monoclinic Br1 F4 Li1 (space group C2/c, No. 15)
functional: DFT-HSE06
calculated band gap: 4.9 eV

rhombohedral Mn1 Sn1 Te2 (space group R-3m, No. 166)
functional: r²SCAN+rVV10
states at the Fermi level per eV per atom of its element (Mn 3d): 0.012
states at the Fermi level per eV per atom of its element (Sn 5s): 0.007
states at the Fermi level per eV per atom of its element (Sn 5p): 0.070
states at the Fermi level per eV per atom of its element (Te 5s): 0.003
states at the Fermi level per eV per atom of its element (Te 5p): 0.012

triclinic C24H40O2 (space group P-1, No. 2)
functional: r²SCAN+rVV10
elastic constant (C11): 19.8 GPa
elastic constant (C12): 4.3 GPa
elastic constant (C13): 7.2 GPa
elastic constant (C22): 23.6 GPa
elastic constant (C23): 9.8 GPa
elastic constant (C33): 23.7 GPa

hexagonal Cd1 Gd1 Pd1 (space group P-62m, No. 189)
functional: DFT-r2SCAN
plasma frequency: 3.42 eV
rms Fermi velocity: 4.08 ×10⁵ m/s
resistivity times mean free path: 18.8 ×10⁻¹⁶ Ω m²
lowest plasma frequency: 3.00 eV
highest plasma frequency: 4.13 eV
resistivity times mean free path along best axis: 13.1 ×10⁻¹⁶ Ω m²

rhombohedral C1 N2 O2 Ti5 (space group R-3m, No. 166)
functional: DFT-r2SCAN
permittivity at 633 nm (ε1): -11
permittivity at 633 nm (ε2): 5.7

quadruple perovskite SmCu3Fe4O12
functional: r²SCAN+U
bulk over shear modulus: 2.03
longitudinal sound speed: 7.48 km/s
transverse sound speed: 4.08 km/s
mean sound speed: 4.55 km/s
Debye temperature: 628 K
minimum lattice thermal conductivity: 1.9 W/(m K)

6H-perovskite Ba3ZrIr2O9
functional: DFT-r2SCAN
shear modulus: 72.7 GPa
Young's modulus: 188 GPa
Poisson ratio: 0.30
density: 8.19 g/cm³
hydrostatic bulk modulus: 153 GPa
universal anisotropy index: 0.07

Sc2Mg2AuHgZn2 (space group P-4m2)
functional: DFT-r2SCAN
wavelength (dip in reflectance): 520 nm
reflectance (dip in reflectance): 37 %